Simulation summary

Compound; Space group; Theory; CIE 1976 lightness; Color coordinate a*; b* value; Metric chroma C*ab
Ni3B; Cmcm; r²SCAN; 80; 1; 13; 13
Pt6HfSb; P4/mmm; r²SCAN; 80; -2; 0.00; 2
GaAu2CuSc4; R-3m; r²SCAN; 69; 0.00; -2; 2
NaRh6Si4; P-6m2; r²SCAN; 77; -2; 1; 2
Zn3Ca; R-3m; r²SCAN; 88; -1; 11; 11
AlAu4Sr2Ge3; P-4m2; r²SCAN; 77; 1; 2; 2
Sn5AgCa2; I-42m; r²SCAN; 88; -1; 1; 1
Sr2TaPt7P3; I-4m2; r²SCAN; 74; 3; 1; 3
Bi2SnIn2; C2/m; r2SCAN+rVV10; 89; 0.00; 1; 1
Sr2Rh5B4; Fmmm; r²SCAN; 74; 3; 6; 7
Ni6Sr3Sb4As2; Immm; r²SCAN; 74; 4; 16; 17
RhBaSb; P2_13; r2SCAN+rVV10; 76; 0.00; 1; 1
Bi4Pt3Te2; P31m; r2SCAN+rVV10; 80; 0.00; -4; 4
Al2Pd4MgY; R-3m; r²SCAN; 81; 8; 15; 17
PtPd4Zr2; C2/m; r²SCAN; 74; 0.00; -2; 2
Ga2Ru3La5; I2_13; r²SCAN; 80; -2; 1; 2
Pd12Cu3Sn; P4/mmm; r²SCAN; 84; 1; 3; 3
SnGa2In2; C2/m; r²SCAN; 95; -1; 1; 1
Pt4Sr2GeSb3; P-4m2; r²SCAN; 76; -1; 11; 11
Pb2In3RhLa3; P-62m; r²SCAN; 75; 2; -3; 4
Y2LaTe3; P-3m1; r2SCAN+rVV10; 56; 17; 28; 33
Ta3CaS6; P6_3/mcm; r²SCAN; 63; 2; -8; 8
AuPt3Ca2Si4; P-4m2; r²SCAN; 81; 0.00; 12; 12
Sn6Mg6La; Immm; r²SCAN; 84; 0.00; 0.00; 0.00
Ga2RuMg8; C2/m; r²SCAN; 84; -1; -3; 3
colusite Cu13Ge3WS16; -; r²SCAN; 65; -8; 9; 11
In2Ni3Mg2; R-3m; r²SCAN; 74; 9; 9; 13
Ga5Ba5Ge; P-6m2; r²SCAN; 76; 1; 1; 2
InIr2Zr2; P4/mbm; r²SCAN; 77; -1; 4; 4
GaPtRuMg; F-43m; r²SCAN; 76; 0.00; 5; 5
Cu3Si; Pm-3n; r²SCAN; 85; -2; 3; 4
Sc3CSe2; C2/m; r²SCAN; 64; -7; -1; 7